CuNiAs (space group P4/nmm) | HSE | calculated band-gap energy 0.00 eV
Ba2OsO6 (space group Fm-3m) | r²SCAN | formation energy -2.08 eV per atom